According to r2SCAN meta-GGA, C3 Hf1 V4 (space group P63/mmc) (+2% strain along [0001], no Poisson relaxation) has a mean density of states in a window of roughly ±0.4 eV centred on EF of 0.684 states/eV per atom, a strain energy of 5.154 meV atom⁻¹ and a stress along the uniaxial loading direction (positive for tension) of 7.357 GPa. According to DFT (PBEsol), ZrTiSi4 (space group C2/m) (-1% biaxial strain in the (010) plane) has a mean density of states in a window of roughly ±0.4 eV centred on EF of 0.291 states/eV per atom, a strain energy of 2.418 meV atom⁻¹ and a mean biaxial stress (tension positive) of -2.593 GPa. According to DFT (PBE), Hf3Si3N8 (space group R-3m) (remark: doubtful) has a mean density of states in a window of roughly ±0.4 eV centred on EF of 0.046 states/eV per atom. According to PBE+D3(BJ), Hf3Zr2S5Te5 (space group P3m1) (+0.5% biaxial strain in the (0001) plane) (remark: doubtful) has a mean density of states in a window of roughly ±0.4 eV centred on EF of 0.252 states/eV per atom. According to rSCAN, Nb3 S8 W1 (space group Cmmm) (pressure: 6 GPa) has a mean density of states in a window of roughly ±0.4 eV centred on EF of 0.535 states/eV per atom. According to WC, PdRuOs4 (space group Cmme) (on the lattice of PdRuFe4) has a mean density of states in a window of roughly ±0.4 eV centred on EF of 1.302 states/eV per atom. According to DFT (PBE), Mg1 Mn4 O8 (space group F-43m) has a mean density of states in a window of roughly ±0.4 eV centred on EF of 0.362 states/eV per atom, a spin polarization near the Fermi level of -88.34 % and a maximum site-projected spin moment of 2.378 Bohr magnetons. According to r2SCAN meta-GGA, TaNb3V2N6 (space group P3m1) (+1.5% biaxial strain in the (0001) plane, other dimensions held) has a mean density of states in a window of roughly ±0.4 eV centred on EF of 0.160 states/eV per atom, a strain energy of 10.81 meV atom⁻¹ and a mean biaxial stress (tension positive) of 11.42 GPa.